First-principles data

formula	space group	case	functional	remark	¹⁷O C_Q [MHz]
monoclinic HfO2	P2_1/c, no. 14	Al-for-Hf substitution next to a W-for-Hf substitution (AlHf–WHf), charge 0, spin 1/2, about C1 symmetry, nucleus: O with 1 W at 1.93 Å and 2 Hf at 2.16 Å, 1.93 Å from the atom with the most spin	r2SCAN on HSE06 geometries	the sign means little, as η is near 1	-2.29